We ran vdW-DF2 on InMe2Cl adsorbed on bare Cu(111) (coverage 1.14 per nm², reacted: split into InCH3 (on Cu), CH3 (on Cu) and Cl (on Cu), 1 In-C and 1 In-Cl bonds opened) and found that its shortest bond from adsorbate C to surface Cu is 2.04 Å.